1. Hf3SnSe8 (P-3m1), +1.6% biaxial strain in the (0001) plane: PBE+D3(BJ) DOS near E<sub>F</sub> (about ±0.4 eV) 0.195 states/eV per atom, energy difference ΔE with respect to the unstrained lattice 4.605 meV per atom, direction-averaged in-plane stress σ<sub>ip</sub> (positive for tension) 1.776 GPa
2. WNb2ReS8 (#25), -3% biaxial (001) strain at constant perpendicular cell length: r2SCAN+D3(BJ) DOS near E<sub>F</sub> (about ±0.4 eV) 0.252 states/eV per atom, energy difference ΔE with respect to the unstrained lattice 18.41 meV per atom, direction-averaged in-plane stress σ<sub>ip</sub> (positive for tension) -5.580 GPa